First-principles data

r²SCAN on r²SCAN+rVV10 geometries predicts that a cubic HfO2 (111) slab model (space group P-43m, 5 cation layers, no substrate) (at -6% biaxial strain, bare, held to its symmetry) (remark: not checked against measurements; keeps its phase only while its symmetry is held) has a vacuum level at the polarization's positive face minus that at its negative face of -0.32 eV.

r2SCAN gives an In atom (bonded to 5 O; to 6 O without the defect; 2.63 Å from the defect) at interstitial H (charge +1; as a hydroxyl; nearest metals Ga at 2.6 Å, In at 2.6 Å, In at 2.6 Å, In at 3.0 Å and Zn at 3.2 Å) in amorphous InGaZnO_x (In/Ga/Zn molar ratio 3/1/1) (remark: such values missed their lab check, which had only other elements; a learned potential made the glass) a quadrupole coupling C_Q of ¹¹⁵In of -268 MHz and a field-gradient asymmetry η of 0.53.

r²SCAN+rVV10 gives a single Mo adatom on Mo(110) with W in a quarter of its top layer (remark: the added element's arrangement is assumed) a distance to the nearest Mo atom (at the easiest hop's saddle) of 2.34 Å, a height above the clean surface's outermost atom (at the easiest hop's saddle) of 1.82 Å, a Bader charge (at the easiest hop's saddle) of -0.04 e and a magnitude of its Hirshfeld spin moment (at the easiest hop's saddle) of 0.00 μB.

LAK with a full core hole on r²SCAN geometries gives an O atom (of a hydroxyl; neighbours Zn at 1.97 Å (which has 5 O), In at 2.31 Å (5 O), In at 2.34 Å (5 O); H at 0.998 Å; 1.0 Å from the defect) at interstitial H (charge +1; as a hydroxyl; nearest metals Zn at 2.3 Å, Zn at 2.3 Å, In at 2.6 Å, In at 2.9 Å and In at 3.0 Å) in amorphous InGaZnO_x (In/Ga/Zn molar ratio 3/1/2) (1 eV broadening, energy scale calibrated to ZnO's measured peak) (remark: such values missed their lab check; a learned potential made the glass) an onset of the O K-edge absorption (where the cross-section reaches 0.25 Mb) of 533.19 eV, a centroid of the O K-edge absorption (over 528 to 548 eV) of 539.31 eV, a peak energy of the O K-edge absorption (1st of 4 peaks) of 535.0 eV, a peak energy of the O K-edge absorption (2nd of 4 peaks) of 537.0 eV, a peak energy of the O K-edge absorption (3rd of 4 peaks) of 539.5 eV and a peak energy of the O K-edge absorption (4th of 4 peaks) of 546.4 eV.

transition-state theory with Eckart tunneling on r²SCAN-D4//ωB97X-D3(BJ) predicts that the gas-phase abstraction Rh(acac)(cod) + H → Rh(cyclo[CH2CH2CHCHCH2CHCHCH])(acac) + H2 (acac: acetylacetonate, cod: 1,5-cyclooctadiene) (remark: not checked against measurements) has a log10 of the rate constant in cm³ molecule⁻¹ s⁻¹ (100 °C, high-pressure limit) of -9.0, a log10 of the rate constant in cm³ molecule⁻¹ s⁻¹ (200 °C, high-pressure limit) of -9.2, a log10 of the rate constant in cm³ molecule⁻¹ s⁻¹ (300 °C, high-pressure limit) of -9.3 and a log10 of the rate constant in cm³ molecule⁻¹ s⁻¹ (400 °C, high-pressure limit) of -9.4.

PBEsol predicts that the band of the bend of OH bonded to two Al (the 3rd highest in wavenumber of 3 such; one mode per cell) at the reacting site before the step O-H* + SiMe2(NMe2)2 → O-SiMe2(NMe2)* + HNMe2 on hydroxylated alpha-Al2O3 (0001) carrying 15.3 × 10¹⁴ bridging OH/cm² (1.4 nm² cell) (remark: not checked against measurements; less sure, as it couples to atoms that were held) has an infrared intensity (per cell, field normal to the surface) of 8.8 km/mol.

ωB97X-D3(BJ) predicts that an intermediate of the gas-phase reaction SiCl(CH3)3 + Si(CH3)(OSiH3)3 → Si(CH3)4 + SiCl(OSiH3)3 (singlet, whose only reacting bonds are the old Si-C and the new Si-C; second reactant: a molecular model of a methyl; surface modeled: a low-k organosilicate) has an entropy at 298 K and 1 bar relative to the separated reactants of -181.7 J/(mol K), a Cl-H distance (additional bond between the two reactants) of 1.78 Å, a Cl-H Mayer bond order (additional bond between the two reactants) of 0.37 and a total Hirshfeld charge on the first reactant's atoms of -0.06 e.

B2GP-PLYP-D3(BJ)//ωB97X-D3(BJ) predicts that the gas-phase dissociation AlMe(NiPr2) → Al(NiPr2) + CH3 (remark: not checked against measurements) has a bond dissociation energy at 0 K of 1.61 eV.

rev-vdW-DF2 predicts that substitutional Nb on the Se site in freestanding 2H-WSe2 monolayer (remark: such values missed their lab check) has a transition level above valence band (+1/0) of 0.66 eV, a transition level below conduction band (+1/0) of 0.94 eV, a transition level relative to the vacuum level (+1/0) of -4.65 eV, a transition level above valence band (0/-1) of 1.64 eV, a transition level below conduction band (0/-1) of -0.04 eV and a transition level relative to the vacuum level (0/-1) of -3.67 eV.

r²SCAN-D4//ωB97X-D3(BJ) predicts that the electron-induced dipolar dissociation of gaseous SiCl2(NH3) into Cl⁻ and SiCl(NH3)⁺ (remark: not checked against measurements) has a thermochemical threshold energy at 0 K of 7.15 eV.

r²SCAN with semicore states gives an O atom (bonded to 1 In, 1 Ga and 1 Zn at 1.95 to 2.11 Å) in amorphous InGaZnO_x (In/Ga/Zn molar ratio 4/2/3) (defect-free, quenched sample 1) (remark: such values missed their lab check; a learned potential made the glass) a quadrupole coupling C_Q of ¹⁷O of 4.29 MHz.

LAK with a full core hole on r²SCAN geometries predicts that an O atom (neighbours Zn at 2.01 Å (which has 4 O), Zn at 2.08 Å (5 O), Zn at 2.11 Å (4 O), In at 2.23 Å (6 O)) in amorphous In-Ga-Zn oxide (In:Ga:Zn = 1:3:6) (defect-free, quenched sample 2, 1 eV broadening, energy scale calibrated to ZnO's measured peak) (remark: not checked against measurements; a learned potential made the glass) has a peak cross-section of the O K-edge absorption (1st of 2 peaks) of 1.09 Mb and a peak cross-section of the O K-edge absorption (2nd of 2 peaks) of 0.76 Mb.